Task: estimate the r²SCAN+rVV10 result for TiO(IO₃)₂ (No. 36) (calculated at 300 K).
Answer: lattice contribution to the thermal conductivity 3.2 W m-1 K-1, isotopically pure lattice thermal conductivity 3.2 W m-1 K-1, lattice thermal conductivity at a crystallite size of 100 nm 2.5 W m-1 K-1, lattice component of thermal diffusivity 1.5 mm²/s, heat capacity at constant volume (Cv) 2.14 MJ/(m³ K) and anharmonic phonon line width in % of frequency (heat-capacity-weighted average) 2.5

Task: estimate the DFT-r2SCAN result for CuCrTeO₆ (No. 102) (calculated at 300 K).
Answer: a-axis lattice thermal conductivity 12 W m-1 K-1, κ_lat (b axis) 12 W m-1 K-1 and lattice thermal conductivity along [001] 14 W m-1 K-1

Task: estimate the r²SCAN+U result for MnFeTi(PO₄)₃ (No. 161) (calculated at 600 K).
Answer: a-axis lattice thermal conductivity 1.8 W m-1 K-1, κ_lat (b axis) 1.8 W m-1 K-1 and lattice thermal conductivity along [001] 1.6 W m-1 K-1

Q: What does r²SCAN+rVV10 give for Ba₂InGaS₅ (No. 36) (calculated at 300 K)?
A: The a-axis lattice thermal conductivity is 1.3 W m-1 K-1, the κ_lat (b axis) is 0.60 W m-1 K-1 and the lattice thermal conductivity along [001] is 0.79 W m-1 K-1.

Q: What does r²SCAN+rVV10 give for CdGa₄Sb₄S (No. 160) (calculated at 600 K)?
A: The lattice contribution to the thermal conductivity is 5.4 W m-1 K-1, the isotopically pure lattice thermal conductivity is 5.4 W m-1 K-1, the lattice thermal conductivity at a crystallite size of 100 nm is 3.0 W m-1 K-1, the lattice component of thermal diffusivity is 3.6 mm²/s, the heat capacity at constant volume (Cv) is 1.47 MJ/(m³ K) and the anharmonic phonon line width in % of frequency (heat-capacity-weighted average) is 2.1.

Task: estimate the r²SCAN+U result for Cu₂Mn₃O₈ (No. 12) (calculated at 600 K).
Answer: a-axis lattice thermal conductivity 4.7 W m-1 K-1, κ_lat (b axis) 7.7 W m-1 K-1 and lattice thermal conductivity along [001] 7.3 W m-1 K-1

Task: estimate the DFT-r2SCAN result for BaSr2Y6O12 (P-6) (at 600 K).
Answer: lattice contribution to the thermal conductivity 1.8 W m-1 K-1, isotopically pure lattice thermal conductivity 1.8 W m-1 K-1, lattice thermal conductivity at a crystallite size of 100 nm 1.6 W m-1 K-1, lattice component of thermal diffusivity 0.67 mm²/s, heat capacity at constant volume (Cv) 2.63 MJ/(m³ K) and anharmonic phonon line width in % of frequency (heat-capacity-weighted average) 7.6

Q: What does DFT-r2SCAN give for YScO₂(O₂) (No. 8) (calculated at 600 K)?
A: The lattice contribution to the thermal conductivity is 5.8 W m-1 K-1, the isotopically pure lattice thermal conductivity is 5.8 W m-1 K-1, the lattice thermal conductivity at a crystallite size of 100 nm is 4.6 W m-1 K-1, the lattice component of thermal diffusivity is 1.8 mm²/s, the heat capacity at constant volume (Cv) is 3.27 MJ/(m³ K) and the anharmonic phonon line width in % of frequency (heat-capacity-weighted average) is 3.8.

Task: estimate the DFT-r2SCAN result for NaGaGe₂O₆ pyroxene (calculated at 600 K).
Answer: lattice contribution to the thermal conductivity 2.1 W m-1 K-1, isotopically pure lattice thermal conductivity 2.1 W m-1 K-1, lattice thermal conductivity at a crystallite size of 100 nm 1.9 W m-1 K-1, lattice component of thermal diffusivity 0.64 mm²/s, heat capacity at constant volume (Cv) 3.31 MJ/(m³ K) and anharmonic phonon line width in % of frequency (heat-capacity-weighted average) 6.6

Task: estimate the DFT-r2SCAN result for RbCuO2 (Cmcm) (at 300 K).
Answer: lattice contribution to the thermal conductivity 5.3 W m-1 K-1, isotopically pure lattice thermal conductivity 5.4 W m-1 K-1, lattice thermal conductivity at a crystallite size of 100 nm 4.6 W m-1 K-1, lattice component of thermal diffusivity 3.1 mm²/s, heat capacity at constant volume (Cv) 1.71 MJ/(m³ K) and anharmonic phonon line width in % of frequency (heat-capacity-weighted average) 3.2

Task: estimate the r²SCAN+rVV10 result for Cs₃SbS₄ (No. 62) (calculated at 300 K).
Answer: a-axis lattice thermal conductivity 0.27 W m-1 K-1, κ_lat (b axis) 0.31 W m-1 K-1 and lattice thermal conductivity along [001] 0.28 W m-1 K-1

Q: What does r²SCAN+U give for perovskite LuCrO₃ (calculated at 300 K)?
A: The a-axis lattice thermal conductivity is 8.9 W m-1 K-1, the κ_lat (b axis) is 7.3 W m-1 K-1 and the lattice thermal conductivity along [001] is 8.0 W m-1 K-1.